Simulation summary

compound  system  functional  remark  segregation energy relative to the film center (negative = favorable) [eV per Si]
polar o-phase (Pca21) HfO2 (001) film with 6 layers of metal ions and vacuum on both sides  polar axis: c, cell: 1×2 (52 Å²), adsorbates per cell: 2 OH⁻ on the positive face and 2 H⁺ on the negative, doping per cell: 1 Si_Hf, dopant position: outermost cation layer of the negative face  r2SCAN+rVV10  this method missed its lab check; includes a lasting rearrangement of the host  -2.190